## amorphous InGaZnO₄, O atom (neighbours Ga at 1.91 Å (which has 5 O), Zn at 2.01 Å (5 O), In at 2.08 Å (4 O); 2.61 Å from the defect) at an O vacancy (charge 0; the missing O was bonded to 2 In, 1 Ga and 1 Zn; nearest metals In at 1.8 Å, Zn at 1.9 Å, Ga at 2.2 Å, In at 2.7 Å and Zn at 3.2 Å)
HSE06 ΔSCF on r2SCAN geometries results
remark: not checked against measurements; a learned potential made the glass
O 1s binding energy relative to the average for oxygen in the defect-free film: -0.38 eV